First-principles data

We ran HSE on a neutral Va_Ca center (site 2 of 2) in tetragonal ordered Ca₄As₂.₅P₀.₅ (#82) (28-atom host supercell) and found that its mean density of states in a window of roughly ±0.4 eV centred on E_F is 0.055 states/eV per atom.
We ran AM05 on a neutral In vacancy (10-fold site) in Au6AgIn2Sb (Cm) (30-atom cell, from the pure elements) (remark: doubtful: it includes the strain energy of another functional's geometry) and found that its formation energy is 1.7 eV.
We ran GGA-PBEsol on monoclinic PdAgF₄ (#14) and found that its bulk elastic modulus is 70 GPa.
When triclinic ordered Li₀.₅Na₀.₅PbBr₂Cl (#1) is calculated with r²SCAN, the m_e* is 0.91 mₑ.